Calculated properties

C₃H₃N₇O₃ (P1̄, No. 2)
functional: r2SCAN+D3(BJ)
direction-averaged hole mass m_h (harmonic mean): 3.968 m_0

Ni₂Co₃Ga (Cmmm, No. 65)
functional: r²SCAN
calculated band-gap energy: 0.00 eV

LiZnIn2 (R-3m)
functional: r²SCAN
mean density of states in a window of roughly ±0.2 eV centred on E_F: 0.356 states/eV per atom

LuPd3 (Pm-3m)
functional: GGA-PBEsol
bulk modulus B: 158 GPa